## V5Se2S6 (space group C2/m)
r²SCAN shifted to the HSE06 gap results
static refractive index n(0): 3.84
high-frequency dielectric constant: 14.8
index of refraction at 589 nm: 3.41
long-wavelength birefringence: 0.721
589 nm birefringence: 0.659
direct absorption edge (α = 1 μm⁻¹): 0.93 eV

## TiCoSi (space group P-62m, #189)
r²SCAN + SOC results
MAE per unit volume: -0.11 MJ/m³
magnetocrystalline anisotropy energy: -0.039 meV per magnetic atom

## BaLaAuS<sub>3</sub> (space group Pnma, #62)
r²SCAN+rVV10 results
Ba quadrupolar asymmetry parameter η<sub>Q</sub>: 0.16

## orthorhombic cobalt aluminum fluoride CoAlF5 (space group Immm)
r²SCAN+U results
volume per atom: 12 Å³/atom

## Fe<sub>2</sub>NbGa (space group P4/mmm, #123)
r²SCAN + SOC results
orbital moment per Fe atom (M ∥ c): 0.048 μB

## IrCdTlH<sub>6</sub> (space group P312, #149)
r2SCAN results
EFG V<sub>zz</sub> (Ir): -2.02 ×10²¹ V/m²
Ir quadrupolar asymmetry parameter η<sub>Q</sub>: 0.00
Ir quadrupolar coupling magnitude: 40.0 MHz
highest-frequency Ir NQR line: 20.0 MHz

## KLi6PtO6 (space group R-3m)
r2SCAN results
quadratic spin-wave dispersion coefficient: 358 meV Å²
micromagnetic exchange stiffness: 1.0 pJ/m

## sulvanite-type Cu<sub>3</sub>VSe<sub>4</sub>(110)/orthorhombic Ca<sub>2</sub>SnO<sub>4</sub>(010) interface
r²SCAN+rVV10 results
work of separation (WoS): 0.91 J/m^2
interface dipole: 2.77 eV